Calculated properties

crystal & symmetry & system & theory & remark & result \\
\hline
Si-Si bond cleavage in SiH₂(OH)-SiH₂OH (a cluster model of silicon) by HF in aqueous solution & - & 3 further explicit waters, etchant at 1 mol/L, associative path & LC-ωPBE-D3(BJ)/SMD//B3LYP-D4 & this method missed its lab check & Gibbs energy barrier at 25 °C (largest rise from the reactants or any minimum reached first) 86.2 kJ/mol; log10 of the Eyring rate per bond in s⁻¹ (25 °C, 1 mol/L of etchant) -2.3 \\
TiN(001)/a-HfO₂/a-SiO₂/TiN(001) with 1.7 nm⁻² of excess O & - & Hf atom (bonded to 1 C at 2.00 Å and 5 O at 2.11 to 2.36 Å; bonded to the added C; 3.6 Å into the amorphous HfO2 from the electrode's outer plane) at C on O's site (2.1 Å into the amorphous HfO2 from the electrode's outer plane) in a stack & DFT (r2SCAN) & one small model of the interface; includes a wider rearrangement of the stack & Bader charge of Hf (ground state) 2.47 e; gain of electrons on the atom with a core hole (in the bands within about 1 eV of the Fermi level) 0.22 \\
wurtzite GaN with Y on 8.33% of the cation sites & - & (0001) film at +2% biaxial strain, one quasi-random Ga44Y4N48 cell, single domain & r2SCAN+rVV10 & - & clamped-ion piezoelectric constant e33 -0.78 C/m²; internal-strain part of the piezoelectric constant e33 2.19 C/m²; clamped-ion elastic constant C33 398 GPa \\
an O vacancy near the interface of monoclinic HfO2(001) on amorphous SiO2 & - & 0.2 Å into the monoclinic HfO2 from interface 1, at a site bonded to 2 Hf + 1 Si & HISS & one site in one model; the defect moves or rebonds away from this site; the same calculation in HSE06 missed its lab check & transition level above valence band of monoclinic HfO2 (+2/0) 5.19 eV \\
reaction Al(CH3CH(CH2)CH3)3* → Al(CH3CH(CH2)CH3)2* + CH3CH(CH2)CH3* on Al/Ni-terminated NiAl(110) precovered with 1.8 (Cp) per nm² & - & 1.64 nm² cell & RPBE//rev-vdW-DF2 & an adsorbed state may be short-lived; the saddle has no imaginary mode on a rigid slab; getting through the layer probably has a higher barrier; the reactant is unbound in this method, so this means little & activation barrier from the adsorbed reactant 0.55 eV \\
alpha-AlF₃ (01-12), 6-fold coordinated site & - & ligand transfer F* + AlCl(CH3)2 → CH3* + AlFCl(CH3), which hands CH3 to a top Al atom (originally bonded to 6 F), 1.92 nm² cell & transition-state theory on RPBE//r2SCAN+rVV10 & r2SCAN+rVV10 missed its lab check on barriers; a higher saddle may lie on the way; a lower path may exist; the barrier may be largely the molecule's release from another site; the products lie above the transition state; the saddle may be that of another motion & log10 of the rate constant of crossing the barrier in s⁻¹ (from the adsorbed state, 150 °C) -5.0; log10 of the rate constant of crossing the barrier in s⁻¹ (from the adsorbed state, 250 °C) -1.7; log10 of the rate constant of crossing the barrier in s⁻¹ (from the adsorbed state, 350 °C) 0.5 \\
the gas-phase dissociative electron attachment e⁻ + Mo(NtBu)2(OH) → Mo(NtBu)2⁻ + OH & - & - & B2GP-PLYP-D3(BJ)//ωB97X-D3(BJ) & not checked against measurements & thermochemical threshold energy at 0 K 3.76 eV \\
dinickel silicide (Ni₂Si) & Pnma, #62 & oxygen at an interstitial site & RPBE + defect scattering theory & not checked against measurements & residual resistivity in the dilute limit (averaged over directions) 23.7 μΩ cm per at.% \\
gas-phase ion-pair formation e⁻ + SMe → CH3⁺ + S⁻ + e⁻ & - & parent molecule: methanethiyl radical & CCSD(T)//ωB97X-D3(BJ) & not checked against measurements & thermochemical threshold energy at 0 K 10.80 eV \\
gaseous TaHF & - & name: fluorohydridotantalum & ωB97X-D3(BJ) & a ground state's spin is unsure & harmonic wavenumber (mode 1 of 3 in ascending order) 386 cm-1; harmonic wavenumber (mode 2 of 3 in ascending order) 662 cm-1; harmonic wavenumber (mode 3 of 3 in ascending order) 1781 cm-1 \\
F-43m phase of InAs with Si-for-In substitution at 6.25% of the In positions (doping level 1.1×10²¹ cm⁻³) & - & periodic array of neutral dopants, at the undoped r2SCAN+rVV10 lattice, no spin-orbit coupling & LAK on r2SCAN geometries & the same calculation in HSE06 missed its lab check & rise of the absorption edge (undoped host with as many electrons in rigid bands) 1.425 eV; optical effective mass (undoped host with as many electrons in rigid bands) 0.270 m_e; unscreened plasma energy (undoped host with as many electrons in rigid bands) 2.38 eV \\
the gas-phase dissociation RuCp(dmpd)⁺ → Ru(dmpd) + Cp⁺ & - & dmpd: 2,4-dimethylpentadienyl & ωB97M-V//ωB97X-D3(BJ) & not checked against measurements & dissociation energy at 0 K 7.04 eV \\
the gas-phase dissociative ionization e⁻ + AsF2Cl → AsFCl + F⁺ + 2 e⁻ & - & - & B2GP-PLYP-D3(BJ)//ωB97X-D3(BJ) & not checked against measurements & thermochemical threshold energy at 0 K 22.07 eV \\
cyclo[CH(Si)CHCHCHCH] on Si-terminated PtSi(011) (axes b < a < c) & - & - & rev-vdW-DF2 & - & shortest bond from adsorbate Si to surface Pt 2.48 Å; shortest bond from adsorbate Si to surface Si 2.62 Å; shortest bond from adsorbate C to surface Si 1.97 Å; Si-C bond length within the adsorbate 1.96 Å; longest C-C bond length within the adsorbate 1.57 Å \\
diamond cubic silicon & Fd-3m, #227 & complex formed by a substitutional carbon impurity and a substitutional gold impurity, charge 0, spin 1/2, about Cs symmetry, nucleus: C with 3 Si at 1.93 Å and 1 Au at 2.23 Å, part of the defect, 4.08 Å from the atom with the most spin & hybrid DFT (HSE06) & - & principal ¹³C hyperfine value (smallest in size) -0.45 MHz; principal ¹³C hyperfine value (middle in size) -6.37 MHz; principal ¹³C hyperfine value (largest in size) -7.46 MHz; core-polarization part of the isotropic ¹³C hyperfine coupling -1.14 MHz \\
gas-phase protolysis InCp + HCOOH → In(HCOO) + CpH & - & - & transition-state theory with Eckart tunneling on ωB97M-V//ωB97X-D3(BJ) & this method missed its lab check on rates & log10 of the reaction probability per collision (100 °C, high-pressure limit) -11.3; log10 of the reaction probability per collision (200 °C, high-pressure limit) -10.0; log10 of the reaction probability per collision (300 °C, high-pressure limit) -9.1; log10 of the reaction probability per collision (400 °C, high-pressure limit) -8.4 \\
In₂O₃ in the amorphous state & - & In atom (bonded to 6 O; 3.98 Å from the defect) at an O vacancy (charge 0; the missing O was bonded to 3 In; nearest metals In at 1.9 Å, In at 2.4 Å, In at 3.1 Å, In at 3.7 Å and In at 3.8 Å) & HSE06 on r2SCAN geometries & such values missed their lab check, which had only other elements; a learned potential made the glass; the structure isn't a minimum in HSE06; it may ionize in a larger cell; includes a lasting rearrangement of the glass & quadrupole coupling C_Q of ¹¹⁵In -164 MHz \\
product complex of the vapor-phase ligand redistribution IrCl(CO)₃ + Al(CH₃)₃ → Ir(CH₃)(CO)₃ + Al(CH₃)₂Cl & - & singlet & r2SCAN-D4//ωB97X-D3(BJ) & not checked against measurements & enthalpy at 298 K relative to the separated reactants -126.6 kJ/mol \\
CH3CHO adsorbed on Ru(0001) & - & - & rev-vdW-DF2 & - & zero-point energy change on adsorption 0.03 eV; net Bader charge on the adsorbate -0.57 e; work function change on adsorption (one adsorbate per 1.02 nm²) -0.35 eV; highest harmonic wavenumber of the adsorbate 3017 cm-1 \\
uncovered TiN(100) compared with amorphous Al₂O₃ having an OH density of 7.2 nm⁻² & - & initial uptake of MoOCl4 after the inhibitor pyridine (100 Pa; a full layer wherever it stays), precursor at 10 Pa & transition-state theory on r2SCAN+rVV10 (no better than guessing on published processes) & this method missed its lab check on sticking probabilities; first steps on ideal surfaces, not a film's selectivity; one patch of a glass that a learned potential made; the slab has a lower form; this approach missed its lab check on selectivity; uptake on TiN(100) may be too high & log10 of the uptake rate on TiN(100) over that on Al2O3 (250 °C) 0.0; log10 of the uptake rate on TiN(100) over that on Al2O3 (400 °C) 0.0 \\
amorphous InGaZnO4 of low density (4.75 g/cm³) & - & O atom (bonded to 2 In and 2 Zn at 2.01 to 2.18 Å), defect-free, quenched sample 8 & DFT (r2SCAN) & such values missed their lab check; a learned potential made the glass & quadrupole coupling C_Q of ¹⁷O 2.40 MHz; field-gradient asymmetry η 0.65 \\
gas-phase dissociation AlMe(OtBu)⁺ → Al(OtBu)⁺ + CH3 & - & - & ωB97M-V//ωB97X-D3(BJ) & not checked against measurements & dissociation energy at 0 K 3.78 eV \\
clean C54-TiSi₂(001) slab & - & surface Ti atom (bonded to 5 Si, and to O of the adsorbate; level with the adsorbate-free surface's top heavy atom) beside reacted O2 (split into 2 × O (on Si and Ti)), coverage 0.64 per nm² & RPBE ΔSCF on r2SCAN+rVV10 geometries & its lab check passed, but had no case like this; the thin slab distorts; the surface is metastable, as it has a lower form; its calibration, in a metal, may not carry over; other products may be lower & core-level Ti 2p3/2 binding energy (from the Fermi level, calibrated to one measured line) 454.33 eV \\
ZrO₂(-111) (monoclinic, fluorinated surface, 18.0 F/nm²) & - & reaction ZrCl3* + F* + SiCl4(g) → ZrCl4* + SiFCl3(g) at a top Zr atom (originally bonded to already come out onto the surface, 6.4 Å from its site, and has 6 F), in a rebuilt form of the surface, 1.33 nm² cell & RPBE//r2SCAN+rVV10 & not checked against measurements; a state may be metastable; the surface has many rebuilt forms, and lower ones may exist; the surface is metastable, as it has a lower form & reaction energy of the ligand's uptake 0.37 eV \\